Calculated properties

Ti5Ru4Zn [P4/mmm] by DFT-LDA → density of states within about 0.2 eV of the Fermi energy 0.288 states/eV per atom
Sc2CrH6 [Fm-3m] by DFT (r2SCAN) → electron band mass 0.61 mₑ
CoPdSn2 [P-3m1], (10-10) surface, 6.8 Å film by DFT (PBEsol) → electron work function 4.2 eV
(001) KICl2 surface [#15], film thickness 4.3 Å by r²SCAN+D3(BJ)-ATM+SOC → IP 6.6 eV
Zr3GeO8 [#121] by r²SCAN+rVV10 → calculated widest band gap in the vicinity of the Fermi level 4.581 eV, calculated ε(lowest unoccupied) − ε(highest occupied) 4.581 eV
HfSn2Se6, 2D form by DFT (r2SCAN) → CBM depth below vacuum 5.7 eV
VMoO5 [#85], Ta at the Mo position, 1 of 4 replaced by OFR2 (remark: doubtful: it includes the strain energy of another functional's geometry) → ΔE_sub -2.4 eV
V4Fe5Ga [P4/mmm] by PBEsol+DMFT → maximum long-time d-shell magnetic moment in the paramagnetic phase 0.944 Bohr magnetons, highest instantaneous on-site magnetic moment of the d electrons 1.941 Bohr magnetons, quasi-particle mass in units of the bare band mass 2.027
Sc3HfAl8 [#160], Y at the Sc position (next to 12 Al, 1 Hf and 3 Sc), 1 of 12 replaced by hybrid DFT (HSE06) → ΔE_sub -0.1 eV
Zr2Ti3Si4 [#14], Ga at the Si position (next to 1 Si, 5 Ti and 3 Zr), 1 of 16 replaced by HSE12 → density of states within about 0.4 eV of the Fermi energy 0.427 states/eV per atom
Mg3IrAu2 [P4/mmm] by DFT (r2SCAN) → density of states within about 0.4 eV of the Fermi energy 0.281 states/eV per atom
VWPt6 [#187], Ni at the Pt position (site 2 of 2), 1 of 18 replaced by DFT (PBEsol) → density of states within about 0.4 eV of the Fermi energy 0.851 states/eV per atom
(001) Lu2Pt surface [#62], film thickness 12.7 Å by DFT (r2SCAN) → electron work function 3.0 eV
TiNi2Cu [P4/mmm] by DFT (r2SCAN) → unit-cell parameter a 3.040 Å, c-axis lattice parameter 5.195 Å, volumetric mass density 7.916 g/cm³, average nearest-neighbor distance 2.503 Å, closest atom–atom distance 2.494 Å
AuCr4GaS8 [#216], Cd at the Au position, 1 of 4 replaced by HSEsol (remark: not the ground state) → total spin magnetic moment of the cell 47.22 Bohr magnetons, largest local magnetic moment (spin contribution) 2.901 Bohr magnetons
(10-10) LiRhS2 surface [#164], film thickness 9.3 Å by DFT (r2SCAN) → average nearest-neighbor distance 2.391 Å, film thickness measured between the outermost atomic centers 7.988 Å, closest atom–atom distance 2.265 Å
InAlAsSb [R3m], neutral As vacancy (next to 3 Al and 1 In), 32-atom cell by DFT (r2SCAN) → mean outward NN displacement Δr around the defect -0.161 Å, maximum displacement of a host atom from its unrelaxed position 0.967 Å
ScAlN2 [P4mm], neutral Al vacancy (site 1 of 3), 48-atom cell, from the pure elements by DFT (r2SCAN) → E_f 7.2 eV
LaIrSn [#157], In at the Sn position, 1 of 9 replaced by DFT (r2SCAN) → ΔE_sub 0.4 eV
L12 TaCo3 [Pm-3m], Be substituting for Co, 1 in 24 by r²SCAN+rVV10 → density of states within about 0.4 eV of the Fermi energy 0.767 states/eV per atom
Mg2Ni3B [R-3m], neutral Mg vacancy, 24-atom cell, from the pure elements by hybrid DFT (HSE06) (remark: doubtful: it includes the strain energy of another functional's geometry) → E_f 1.6 eV
(100) TiCuGeSi surface [#129], film thickness 5.4 Å by hybrid DFT (HSE06) (remark: doubtful: it includes the strain energy of another functional's geometry) → surface formation energy 2.0 J/m^2
ThPo2Br2 [C2/m] by DFT (PBEsol) → density of states within about 0.2 eV of the Fermi energy 0.204 states/eV per atom, arithmetic mean of the Voigt and Reuss shear moduli 12.25 GPa, VRH Young's modulus 31.64 GPa, Poisson's ratio from the Hill-averaged bulk and shear moduli 0.291, isotropic aggregate VP 2.323 km s⁻¹, transverse sound velocity vt of the polycrystalline aggregate 1.260 km s⁻¹
Rh2Ni2AsP [P4mm], Co substituting for As, 1 in 4 by DFT (r2SCAN) → unit-cell parameter a 3.514 Å, c-axis lattice parameter 6.028 Å, average distance from the dopant site to its 9 nearest neighbors 2.477 Å, change in cell volume per atom -0.567 %
Pd5CuSe8 [I-4m2] by hybrid DFT (HSE06) → density of states within about 0.4 eV of the Fermi energy 0.355 states/eV per atom
Co5Te6 [#148] by DFT-LDA → density of states within about 0.4 eV of the Fermi energy 0.867 states/eV per atom
BaPd6Ge4 [#187], Zn at the Ge position (9-fold site), 1 of 12 replaced by r²SCAN+rVV10 → ΔE_sub 0.0 eV
SrAs2S4 [P1], neutral S vacancy (site 3 of 4), 35-atom cell by r²SCAN+D4+SOC → calculated widest band gap in the vicinity of the Fermi level 1.641 eV, calculated ε(lowest unoccupied) − ε(highest occupied) 1.641 eV
(110) Mg2NiCu surface [#225], film thickness 6.5 Å by MACE-MPA-0 (machine-learned potential) → surface formation energy 1.0 J/m^2
Ac2S2Te [#164] by r²SCAN+SOC → calculated min. direct gap 2.823 eV
FeBi2 [#140] by PET-OMat-S (machine-learned potential) → bulk modulus B0 69 GPa
Na3CrH6 [#148], Mn at the Cr position, 1 of 7 replaced by DFT (r2SCAN) → total spin magnetic moment of the cell 20 Bohr magnetons, largest local magnetic moment (spin contribution) 2.285 Bohr magnetons